DFT results

rev-vdW-DF2 run on CH3CHCH2* dissociation to CH2CHCH2* + H* at the (321) surface of molybdenum (remark: this method missed its lab check) finished: barrier height from the adsorbed reactant to the transition state = 0.36 eV, transition-state energy relative to the gas-phase reactant = -1.41 eV
r2SCAN+rVV10 with HSE06 band edges run on 2H-WSe2, arsenic replacing tungsten (remark: a further charge may be stable; this method missed its lab check) finished: upper limit of the stable charge-state range = 0.00 e, lowest stable charge state = -1 e
HSE06 on r2SCAN geometries run on amorphous In-Ga-Zn oxide (In:Ga:Zn = 3:1:1), O atom (of a hydroxyl; neighbours Ga at 1.85 Å (which has 4 O), In at 2.10 Å (5 O); H at 0.997 Å; 1.0 Å from the defect) at interstitial H (charge -1; as a hydroxyl; nearest metals Ga at 2.5 Å, In at 2.7 Å, In at 3.0 Å, In at 3.0 Å and In at 3.3 Å) (remark: such values missed their lab check; a learned potential made the glass; it may ionize in a larger cell; metals trap two of the electrons, and in HSE06 such forms are almost never as stable as charge +1; includes a lasting rearrangement of the glass) finished: ¹⁷O quadrupolar coupling constant C_Q = 7.64 MHz, η (EFG) = 0.46
PW6B95-D3(BJ)//ωB97X-D3(BJ) run on oxidative addition Mo(CO)5(g) + H2O(g) → MoH(OH)(CO)5(g) (remark: the same calculation in ωB97M-V missed its lab check on activation energies) finished: enthalpy barrier at 298 K with respect to the free reactants on the singlet potential energy surface = 113.1 kJ mol⁻¹
scalar-relativistic r2SCAN run on He–Nb pair (neutral atoms, isolated), energetically most favorable electronic state identified finished: HOMO energy at 0.3 Å = -4.57 eV, HOMO energy at 0.35 Å = -4.19 eV, HOMO energy at 0.4 Å = -3.80 eV, HOMO energy at 0.45 Å = -3.53 eV, HOMO energy at 0.5 Å = -3.35 eV, HOMO energy at 0.6 Å = -3.11 eV
rev-vdW-DF2 run on SiF2CH3* dissociation to CH3* + SiF2* on Mo3Si(110)-Si finished: carbon-silicon distance in the activated complex (bond being broken) = 2.17 Å, TS imaginary mode frequency with a frozen slab (absolute value) = 173 1/cm, Q_ads^TS (Bader, net) = -0.43 e, change in forward activation energy on including zero-point energy = -0.03 eV
r2SCAN run on wurtzite AlN with La on 16.7% of the cation sites, with the dopants filling whole columns along c, stress-free, Al40La8N48 cell (remark: the same calculation in r2SCAN+rVV10 missed its lab check) finished: thickness-extensional coupling factor squared, k_t² = 1.9 %
ωB97M-V//ωB97X-D3(BJ) run on electron-impact ion-pair formation from gas-phase MnCl(CO)5 giving Mn(CO)5⁺ and Cl⁻ (remark: not checked against measurements) finished: 0 K thermochemical threshold energy = 6.89 eV
rev-vdW-DF2 on r2SCAN+rVV10 geometries run on amorphous organosilicate dielectric (SiCOH) averaging 0.67 methyl groups per silicon atom (simulated as Si27C18O45H54), reaction Si-CH3 + H2 → Si-H + CH4 of one molecule with one Si-CH3 bond, one typical bond, r = 1.83 Å, θ(Si–C–X) = 109°/110°/113°, nearest neighbors of attacked Si: 3 O and 1 C, of leaving C: 3 H and 1 Si (remark: barely checked against measurements; the glass is a bond-switching model; other bonds change too; probably about 0.2 eV too low, to judge by coupled cluster on molecules) finished: energy of the activated complex relative to the free gas and the bare glass = 2.98 eV, ETS − E(lowest state of the molecule beside the bond) = 3.10 eV
r2SCAN run on a-InGaO (In:Ga = 1:5), In atom (bonded to 5 O; to 6 O without the defect; 2.35 Å from the defect) at an O vacancy (charge +2; the missing O was bonded to 2 In and 2 Ga; nearest metals Ga at 2.0 Å, In at 2.4 Å, In at 3.0 Å, Ga at 3.1 Å and In at 3.3 Å) (remark: not checked against measurements; a learned potential made the glass; includes a lasting rearrangement of the glass; without the cell's charged background, about 0.2 eV higher per unit of positive charge; with the core hole its sign may differ) finished: initial-state In 1s core-level binding energy shift relative to the In average in the defect-free film = 0.45 eV, In 1s binding energy shift in the initial-state approximation, relative to the same atom without the defect = 0.33 eV
r2SCAN run on SiC [#216], Sc on Si's site at the extrinsic stacking fault on (111), q = -1 finished: net atomic charge of Sc from Bader analysis, site nearest the fault plane = 1.75 e, nearest-neighbour distance of Sc at the site closest to the fault plane = 2.107 Å, Bader charge of Sc far from the fault = 1.73 e, shortest bond length of Sc in the bulk-like region away from the fault = 2.102 Å
HSE06 run on V_O in a-In-Ga-Zn-O (In:Ga:Zn = 2:1:3), O coordination 2 In + 2 Zn, mean of 5 sites, Fermi level at EC, versus ½O2 (remark: a learned potential made the glass; not checked against measurements) finished: formation energy of the defect in the +2 charge state = 3.19 eV
CCSD(T)//ωB97X-D3(BJ) run on the gas-phase dissociation ZnH(SiMe3) → ZnH + SiMe3 (remark: not checked against measurements) finished: BDE(0 K) = 3.01 eV
transition-state theory on r2SCAN+rVV10 run on Si(100)-2×1:H, with a single H on every dimer atom, reaction Si-H* + Hf(MeCp)2Me2 → Si-Hf(MeCp)2Me* + CH4 (Hf(MeCp)2Me2 = dimethylbis(methylcyclopentadienyl)hafnium), cell footprint 1.18 nm², gas pressure set to 10 Pa (remark: this method missed its lab check on sticking probabilities) finished: lg(k_rev/s⁻¹), T = 250 °C = -6.1, log10 of the reactive uptake coefficient at 250 °C = -11.3
harmonic transition-state theory on r2SCAN+rVV10//rev-vdW-DF2 run on reaction Cu(C2H4)* → Cu* + C2H4* on Al-terminated θ-CuAl2(001) (remark: the same calculation in rev-vdW-DF2 missed its lab check on barriers; the surface itself rearranges) finished: log10 of the reverse rate constant in s⁻¹ at 300 °C, per site at unit coverages = 8.5
HSE06 run on polar orthorhombic Hf0.5Zr0.5O2 (space group 29) with cation-site Zn at 9.38% and compensating O vacancies on 4.69% of the O sublattice, σ = 0, single SQS configuration, Zr15Hf14Zn3O61 (remark: not checked against measurements) finished: unit-cell parameter a = 5.214 Å, lattice parameter b = 5.050 Å, c-axis lattice constant = 5.084 Å